r2SCAN+D3(BJ) run on Cs3TeO3F3 (R3) (remark: doubtful) finished: orientationally averaged effective hole mass (harmonic average) = 7.479 m0
r2SCAN+D3(BJ) run on C10H6Ga2F4N4 (C2/m), +3% uniaxial strain along [001] (remark: doubtful) finished: orientationally averaged effective hole mass (harmonic average) = 3.111 m0
PBEsol run on Ga4Al3As7 (R3), at 2 GPa finished: orientationally averaged effective hole mass (harmonic average) = 0.162 m0
BLYP run on RbCdCl₂Br (P4/mmm) finished: orientationally averaged effective hole mass (harmonic average) = 1.579 m0, G_Hill = 11.46 GPa, Young's modulus (Voigt–Reuss–Hill average) = 29.92 GPa, elastic stiffness constant C11 = 47.59 GPa, elastic stiffness constant C12 = 16.26 GPa
TASK run on Ag₂HgSnS₂Te₂ (C2) finished: orientationally averaged effective hole mass (harmonic average) = 0.229 m0
mTASK run on Y₃O₄Br (P4/mmm) (remark: doubtful) finished: orientationally averaged effective hole mass (harmonic average) = 1.142 m0
r2SCAN+D3(BJ) run on Hf₂Zr₂S₇Se (P3m1) finished: orientationally averaged effective hole mass (harmonic average) = 0.335 m0
rev-vdW-DF2 run on ZrP₂O₆H₂ (P3̄m1), ε_biax = -1.6% in the (0001) plane (remark: doubtful) finished: orientationally averaged effective hole mass (harmonic average) = 1.850 m0